Simulation summary

AlCo$_{3}$Ag [R3m] | r2SCAN | density 8.079 g/cm³ | mean distance to the nearest neighbour 2.497 Å | lattice constant a 2.657 Å | lattice constant c 31.43 Å | mean distance from the Al site to its 12 nearest neighbours 2.588 Å
ordered Ti$_{0.5}$Hf$_{0.5}$Mn$_{2}$ [P$\bar{3}$m1] | PBEsol | density 9.615 g/cm³ | mean distance to the nearest neighbour 2.476 Å | lattice constant a 4.756 Å | lattice constant c 7.865 Å | mean distance from the Hf site to its 16 nearest neighbours 2.853 Å
LaAgAuGa$_{2}$ [P4/nmm] | r2SCAN | density 9.206 g/cm³ | mean distance to the nearest neighbour 2.742 Å | mean distance from the Ag site to its 5 nearest neighbours 2.603 Å
W5Al2C3 [R-3m] | r2SCAN | density 13.13 g/cm³ | mean distance to the nearest neighbour 2.254 Å | lattice constant a 3.018 Å | lattice constant c 48.53 Å | mean distance from the W site to its first shell of neighbours 2.139 Å
MgAl [C2/m] | r2SCAN | density 2.248 g/cm³ | mean distance to the nearest neighbour 2.914 Å | lattice constant a 10.01 Å | lattice constant b 2.970 Å | lattice constant c 5.197 Å | β of the conventional cell 101.1 °
ScGaAl$_{2}$O$_{6}$ [P$\bar{3}$m1] | PBEsol | density 4.405 g/cm³ | mean distance to the nearest neighbour 1.903 Å | lattice constant a 3.146 Å | lattice constant c 11.64 Å | mean distance from the Ga site to its 6 nearest neighbours 2.057 Å
NaSrHfNbO$_{6}$ [F$\bar{4}$3m], +1% biaxial strain parallel to (001) | r2SCAN | density 5.963 g/cm³ | mean distance to the nearest neighbour 2.166 Å | shortest distance from Sr to its first shell of neighbours 2.859 Å | longest distance from Sr to its first shell of neighbours 2.879 Å | strain normal to the (001) plane -0.411 %
LiMgLa$_{2}$Ir$_{2}$Si$_{4}$ [C222] | r2SCAN | density 7.330 g/cm³ | mean distance to the nearest neighbour 2.600 Å | lattice constant a 5.914 Å | lattice constant b 10.43 Å | lattice constant c 5.921 Å | mean distance from the Ir site to its 4 nearest neighbours 2.489 Å
HfTiTl$_{4}$Al$_{6}$ [Amm2] | r2SCAN | density 8.079 g/cm³ | mean distance to the nearest neighbour 2.769 Å
PbIBr$_{2}$ [C2/m] | HSE06+D3 | density 4.241 g/cm³ | mean distance to the nearest neighbour 2.611 Å | lattice constant a 7.430 Å | lattice constant b 12.46 Å | lattice constant c 8.904 Å | β of the conventional cell 110.2 °
Na2MnF6 [P-31m] | PBEsol | density 3.169 g/cm³ | mean distance to the nearest neighbour 1.923 Å | lattice constant a 5.351 Å | lattice constant c 4.542 Å | mean distance from the Na site to its 6 nearest neighbours 2.307 Å
InAlS2 [C2/c] | PBEsol | density 3.681 g/cm³ | mean distance to the nearest neighbour 2.431 Å | lattice constant a 9.809 Å | lattice constant b 8.041 Å | lattice constant c 5.885 Å | β of the conventional cell 126.8 °